At the PBEsol + non-self-consistent spin-orbit coupling on rescaled r2SCAN geometries level, a free-standing 1.91 nm thick (10-10) film of Re (rhenium) (P63/mmc) (16 atomic layers thick, both Re surface layers 0.80 Å above the subsurface layer as cut, current in the [0001] direction at 300 K) (remark: not checked against measurements) shows a G_ball/W of 19.6 G₀/nm, a Sharvin conductance per unit cross section G_Sh/A of 0.796 ×10¹⁵ S/m², a ballistic conductance per unit area normalised by its bulk value of 0.800 and a fraction of bulk conductivity at the same constant scattering time of 0.491. At the harmonic transition-state theory on RPBE//rev-vdW-DF2 level, N2O* → N2* + O* on Ru(0001) with 3.1 Me-amd per nm² (1.59 nm² cell, Me-amd: N,N'-dimethylacetamidinate) (remark: the saddle has no imaginary mode on a rigid slab; the saddle is mainly another motion than the bond's breaking) shows a log10 of the reverse rate constant in s⁻¹ at 300 °C, per site at unit coverages of -14.0 and a log₁₀ of the reaction probability per gas-surface collision at 300 °C, without blocking by the layer of -7.7.